DFT results

When Pb3HfZrNbO9 (P3m1, #156) (lattice parameters set to Pb3HfZrTiO9 values) is calculated with DFT (PBEsol) (remark: doubtful), the N(E) within ~0.4 eV of EF is 0.262 states/eV per atom.

We ran DFT-LDA on V2S3Se (P-6m2, #187) and found that its N(E) within ~0.4 eV of EF is 0.706 states/eV per atom, its spin polarization ratio near the Fermi energy is -7.08 % and its largest on-site spin moment is 0.503 μB.

When HfZrNb2O8 (Pm, #6) (-1.5% uniaxial deformation along [001]) is calculated with DFT (PBEsol) (remark: doubtful), the N(E) within ~0.4 eV of EF is 0.427 states/eV per atom.

When AlGaNSb (Pc, #7) (+0.5% uniaxial deformation along [001]) is calculated with DFT (PBE), the N(E) within ~0.4 eV of EF is 0.112 states/eV per atom, the E_strained − E_unstrained is 0.173 meV per atom and the uniaxial normal stress (compression negative) is 0.707 GPa.

When WTiS3Se (Cm, #8) is calculated with PBE+D3(BJ), the N(E) within ~0.4 eV of EF is 0.527 states/eV per atom.

When Co5Pd3Si2Ge2 (Pmm2) is calculated with DFT (PBE), the N(E) within ~0.4 eV of EF is 0.792 states/eV per atom, the spin polarization ratio near the Fermi energy is -18.65 % and the largest on-site spin moment is 0.666 μB.

We ran DFT-LDA on ZrNb4VN6 (P3m1) (on the lattice of RuNb4VN6) and found that its N(E) within ~0.4 eV of EF is 0.527 states/eV per atom.

When GaAl2As3 (Cmcm, #63) (at 6 GPa) is calculated with DFT (PBE), the N(E) within ~0.4 eV of EF is 0.384 states/eV per atom.

When Nb5P6 (P63/mcm, #193) is calculated with DFT-LDA, the N(E) within ~0.4 eV of EF is 0.481 states/eV per atom.

When MnFe2Ni9 (Cmmm, #65) (+3% biaxial strain parallel to (100), zero out-of-plane strain) is calculated with LAK, the N(E) within ~0.4 eV of EF is 0.418 states/eV per atom, the spin polarization ratio near the Fermi energy is -38.86 % and the largest on-site spin moment is 3.719 μB.

We ran DFT-LDA on RhCo (R-3m, #166) and found that its N(E) within ~0.4 eV of EF is 1.391 states/eV per atom and its largest on-site spin moment is 1.648 μB.

When TiMn2NbO8 (Cmmm, #65) is calculated with r2SCAN meta-GGA (remark: not the ground state), the N(E) within ~0.4 eV of EF is 0.189 states/eV per atom and the spin polarization ratio near the Fermi energy is 94.59 %.

We ran DFT (PBEsol) on Sr3Ir2O7 (Ccce) (+1% uniaxial strain along [100]) (remark: doubtful) and found that its N(E) within ~0.4 eV of EF is 0.514 states/eV per atom.

When AlB2As3 (Cmc21, #36) (at 16 GPa) is calculated with DFT (PBE), the N(E) within ~0.4 eV of EF is 0.071 states/eV per atom.

When LiZn2 (P63/mmc, #194) (lattice parameters set to MgZn2 values) is calculated with DFT (PBE) (remark: doubtful), the N(E) within ~0.4 eV of EF is 0.293 states/eV per atom.

We ran LDA (VWN) on NbWSe2Te2 (P3m1, #156) (remark: doubtful) and found that its N(E) within ~0.4 eV of EF is 0.479 states/eV per atom.

We ran r2SCAN+rVV10 on WMo3Te8 (Pm, #6) (-1% equibiaxial strain in (001)) and found that its N(E) within ~0.4 eV of EF is 0.299 states/eV per atom.

We ran DFT (PBE) on NbCrP (Pnma, #62) and found that its N(E) within ~0.4 eV of EF is 0.772 states/eV per atom, its spin polarization ratio near the Fermi energy is 17.90 % and its largest on-site spin moment is 1.276 μB.

When MoSn4S10 (P-3m1, #164) (at 6 GPa) is calculated with DFT-LDA (remark: doubtful: the average over energy may be far from the value at the Fermi level itself, and can even change the other way), the N(E) within ~0.4 eV of EF is 0.194 states/eV per atom.

We ran DFT (PBEsol) on MgCuW2O8 (P2, #3) and found that its N(E) within ~0.4 eV of EF is 0.221 states/eV per atom, its spin polarization ratio near the Fermi energy is -80.29 % and its largest on-site spin moment is 0.621 μB.

We ran PW91 on W3Mo5N8 (C2/m, #12) (remark: doubtful: the cells may differ in a second way, such as a distortion that only some of them made, so their differences needn't come from the stated change) and found that its N(E) within ~0.4 eV of EF is 0.445 states/eV per atom.

When vanadium nitride (VN) (I4/mmm, #139) (lattice parameters set to CrN values) is calculated with DFT (PBE), the N(E) within ~0.4 eV of EF is 0.862 states/eV per atom, the max. Γ phonon freq. (computed cell) is 512.4 cm⁻¹ and the largest on-site spin moment is 0.246 μB.

We ran r2SCAN meta-GGA on GaVTe4 (P2/m, #10) (-1.5% uniaxial deformation along [001]) and found that its N(E) within ~0.4 eV of EF is 0.465 states/eV per atom and its largest on-site spin moment is 1.665 μB.

When Ti3Ta3Al2C4 (P3m1, #156) is calculated with r2SCAN meta-GGA, the N(E) within ~0.4 eV of EF is 0.342 states/eV per atom.

When Pt7PdGeSi7 (Pm) (+3% biaxial strain in the (001) plane) is calculated with DFT (PBEsol), the N(E) within ~0.4 eV of EF is 0.255 states/eV per atom, the E_strained − E_unstrained is 21.16 meV per atom and the mean biaxial stress (tension positive) is 7.077 GPa.

We ran WC on Ru4Rh2CoNiAl8 (Cmmm, #65) and found that its N(E) within ~0.4 eV of EF is 0.430 states/eV per atom.

We ran rVV10 on NbSeTe (P3m1, #156) (remark: doubtful) and found that its N(E) within ~0.4 eV of EF is 0.800 states/eV per atom.

When WTiMo2Te8 (Pmm2, #25) is calculated with r2SCAN meta-GGA, the N(E) within ~0.4 eV of EF is 0.394 states/eV per atom.

When NbSi3C2Ge2 (P3m1, #156) is calculated with DFT-LDA, the N(E) within ~0.4 eV of EF is 0.394 states/eV per atom.

We ran DFT-LDA on NbW3Se8 (Pmm2, #25) and found that its N(E) within ~0.4 eV of EF is 0.254 states/eV per atom.

When EuSrO2 (P4/mmm) is calculated with r2SCAN meta-GGA, the N(E) within ~0.4 eV of EF is 0.395 states/eV per atom, the spin polarization ratio near the Fermi energy is 82.71 % and the largest on-site spin moment is 6.684 μB.

When MoCoAl10 (R-3) is calculated with TPSS, the N(E) within ~0.4 eV of EF is 0.487 states/eV per atom.